Simulation summary

Q: What does optB88-vdW//rev-vdW-DF2 give for *NH₃ → *NH₂ + *H on CH₂CHCH₂*-precovered Rh(211), 2.8 CH₂CHCH₂* nm⁻² (cell cross-section 1.07 nm^2) (remark: not checked against measurements)?
A: The reaction energy at infinite separation of the adsorbed species is -0.02 eV.

Task: estimate the PBE0-D3(BJ) on r²SCAN+rVV10 geometries result for the reaction Ga-O + NH3 → Ga-NH2 + H-O of one molecule with one Ga-O bond in InGaZnO₄ with an amorphous structure (one typical bond, r(Ga–O) = 1.84 Å, CN(attacked Ga) = 4 O, CN(leaving O) = 2 Ga + 1 Zn, θ at O = 111°, 113° relative to the bond) (remark: the same calculation in r2SCAN+rVV10 missed its lab check on reaction energies; a learned potential made the glass; other bonds change too; the search is unsure in glasses with a metal; the attacked bond doesn't fully break).
Answer: energy of reaction from the separated gas molecule and glass, negative when energetically favored 1.85 eV

Task: estimate the r²SCAN+rVV10//rev-vdW-DF2 result for the elementary step CH₃OH* ⟶ CH₂OH* + H* on a Ru(0001) surface precovered with 1,5-cyclooctadiene at 1.3 nm⁻² (1.59 nm² cell, cod: 1,5-cyclooctadiene) (remark: not checked against measurements).
Answer: reaction energy at infinite separation of the adsorbed species -0.36 eV

Task: estimate the RPBE//rev-vdW-DF2 result for CHNH₂* → CNH₂* + H* on η2-CuAl(001) (Al/Cu-terminated, axis convention b < c < a) (remark: not checked against measurements).
Answer: reaction energy at infinite separation of the adsorbed species 1.06 eV

Q: What does HSE06-D3(BJ)//r²SCAN+rVV10 give for the etch step HCl(g) → Cl (on 1 Ti) + H (on 1 O), with the surface's Ti-O parted (HCl splitting its H-Cl bond, starting over Ti and O) on pristine anatase TiO₂(001) (1.28 nm^2 surface supercell) (remark: not checked against measurements; the surface is metastable, as it has a lower form)?
A: The ΔE_rxn (separated reactants → product) is -2.41 eV.

Task: estimate the r²SCAN+rVV10 result for the reaction N-SiHCl2* + NH2 → N-SiHCl(NH2)* + Cl (ligand's substitution by a radical; following N-H* + SiHCl3 → N-SiHCl2* + HCl; the grafted Si is bonded to one NH of the surface) on β-Si₃N₄(0001) surface with 6.0 NH₂/nm² and 6.0 NH/nm² (periodic surface cell, 1.50 nm²) (remark: not checked against measurements).
Answer: reaction energy with both reactants and products at infinite separation 0.23 eV, reaction energy ΔE, separated reactants → adsorbed products (before desorption) -1.03 eV and E_des of the gaseous product 1.26 eV

Task: estimate the rev-vdW-DF2//r²SCAN+rVV10 result for the etch step *In + *PH2 + HBr(g) → *In-Br + PH3(g) (HBr turning PH2 into PH3; once the site has reacted with 2 HBr) on InP(110) at zero adsorbate coverage (1.47 nm^2 surface supercell) (remark: not checked against measurements; other bonds change too; the reference surface relaxed to a lower form).
Answer: lowest reaction energy found among the sites, separated reactants to separated products -0.85 eV

Task: estimate the rev-vdW-DF2 result for the step Al(N,N'-dimethylacetamidinate)(C₂H₅)* → Al(C₂H₅)* + N,N'-dimethylacetamidinate* on Al-terminated NiAl(100) (Me-amd: N,N'-dimethylacetamidinate) (remark: this method puts whole depositions too far uphill).
Answer: reaction energy at infinite separation of the adsorbed species -0.11 eV

Task: estimate the PBE0-D3(BJ) on r²SCAN+rVV10 geometries result for the reaction Ge-Se + H2O → Ge-OH + H-Se of one molecule with one Ge-Se bond in GeSe₂ with an amorphous structure (scission of a representative 2.36 Å bond, with 4 Se around the attacked germanium and 2 Ge subtending 95° at the leaving selenium) (remark: the same calculation in r2SCAN+rVV10 missed its lab check on reaction energies; a learned potential made the glass; other bonds change too).
Answer: energy of reaction from the separated gas molecule and glass, negative when energetically favored 0.42 eV

Q: What does RPBE//rev-vdW-DF2 give for breakdown of CH₂CH(CH)O already adsorbed on platinum (111) into CH₂CHO* and CH* (remark: not checked against measurements)?
A: The reaction energy at infinite separation of the adsorbed species is -1.37 eV.

Q: What does RPBE//r²SCAN+rVV10 give for the reaction C2H5* → H* + C2H4(g) (β-hydride elimination; the group's β H atom goes to a surface As atom that is bonded to its site) at a threefold atom at the trench's edge and the dimer atom that it bears (In-C2H5 and bare As) on otherwise clean InAs(001)-β2(2×4) (2.96 nm² cell) (remark: not checked against measurements)?
A: The reaction energy with products at infinite separation is 0.60 eV, the ΔE_rxn (adsorbed products, before desorption) is 0.88 eV and the E_des of the gaseous product is -0.27 eV.

Q: What does PBE0-D3(BJ) on r²SCAN+rVV10 geometries give for the reaction As-Se + H2 → As-H + H-Se of one molecule with one As-Se bond in As₂Se₃ with an amorphous structure (scission of a representative 2.42 Å bond, with 3 Se around the attacked arsenic and 2 As subtending 91° at the leaving selenium) (remark: the same calculation in r2SCAN+rVV10 missed its lab check on reaction energies; a learned potential made the glass; the attacked bond doesn't fully break)?
A: The energy of reaction from the separated gas molecule and glass, negative when energetically favored is 1.03 eV.

Q: What does PBE0-D3(BJ) on r²SCAN+rVV10 geometries give for the reaction S-S + H2 → S-H + H-S of one molecule with one S-S bond in amorphous GeS2 (at one 2.05 Å bond picked for a low transition state and as typical, with the attacked S bonded to 1 S and 1 Ge, and the leaving S to 1 S and 1 Ge at an angle of 100° to the bond) (remark: the same calculation in r2SCAN+rVV10 missed its lab check on reaction energies; a learned potential made the glass; includes a lasting rearrangement of the glass)?
A: The energy of reaction from the separated gas molecule and glass, negative when energetically favored is -0.59 eV.

Task: estimate the r²SCAN on r²SCAN+rVV10 geometries result for the reaction Si-O + CH3OH → Si-OCH3 + H-O of one molecule with one Si-O bond in OSG network (SiCOH) of composition Si₂₂C₂₂O₃₃H₆₆ with as many CH3 groups as silicon atoms (lowest located in a site search for this bond type) (remark: the same calculation in r2SCAN+rVV10 missed its lab check on reaction energies; the glass is a bond-switching model).
Answer: energy of reaction from the separated gas molecule and glass, negative when energetically favored -0.15 eV

Task: estimate the RPBE//r²SCAN+rVV10 result for the etch step (*Si)2(*SiF)SiF → the surface without it + SiF2(g) (SiF2 leaving, with its neighbour's F; doped with P; P in place of a subsurface Si, two bonds from the site) on F-terminated Si(100)-(2×1) (one F per dimer atom) (supercell cross-section 1.18 nm²) (remark: not checked against measurements; a state is metallic, and so sensitive to the k-mesh; for the first to leave a perfect terrace; for very heavy doping, and the dopant's effect is uncertain by about 0.1 eV).
Answer: ΔE to the adsorbed products, before desorption 3.27 eV

Task: estimate the rev-vdW-DF2 result for the reaction Co(acac)3* → Co(acac)2* + acac* on Si-terminated CoSi2(111) precovered with 4.0 Si per nm² (1.49 nm² cell, acac: acetylacetonate) (remark: this method puts whole depositions too far uphill; the surface itself rearranges).
Answer: reaction energy at infinite separation of the adsorbed species -1.45 eV